Within rVV10, PbMnCl6 [Pmma] is found to have an E_f of -0.95 eV atom⁻¹.

InNaSe [P4/mmm] was studied in DFT (PBE), where its E_f equals -0.47 eV atom⁻¹.

Hg6PAs3 [R-3m] was studied in DFT (PBE), where its E_f equals 0.23 eV atom⁻¹.

TiWN [Cm] was studied in r2SCAN meta-GGA, where its E_f equals -0.95 eV atom⁻¹.

Within DFT (PBEsol), In4AlP5 [Cm] is found to have an E_f of -0.27 eV atom⁻¹.

Within optB88-vdW, YScGaN3 [C2/m] (remark: doubtful: it includes the strain energy of another functional's geometry) is found to have an E_f of -1.55 eV atom⁻¹.

Ti4STe7 [Pm] was studied in rev-vdW-DF2, where its E_f equals -0.70 eV atom⁻¹.

Within PET-OMat-S (machine-learned potential), ZrTaNbN3 [Imm2] is found to have an E_f of -1.24 eV atom⁻¹.